Computed values

[ωB97X-D3(BJ)] protonolysis reaction Sc(OH)2Cl(g) + H2O(g) → Sc(OH)3(g) + HCl(g): length of the reacting Sc–Cl bond in the first reactant = 2.33 Å, first-reactant Mayer bond order for the Sc–Cl bond that undergoes reaction = 0.95, atomic charge of Sc in the first reactant from Hirshfeld population analysis = 0.81 e, bond distance d(H–O) (reactant 2, reacting bond) = 0.96 Å, Mayer bond order of the reacting H-O bond in the second reactant = 1.00
[ωB97X-D3(BJ)] gaseous ScCl3(PMe3), name: trichloro(trimethylphosphine)scandium: scandium–chlorine distance (centre to ligand) = 2.305 Å, scandium–phosphorus distance = 2.606 Å, smallest ∠(Cl–Sc–Cl) = 119 degrees, max. bond angle Cl-Sc-Cl = 120 degrees, θ_min(Cl–Sc–P) = 94 degrees, maximum Cl-Sc-P angle = 95 degrees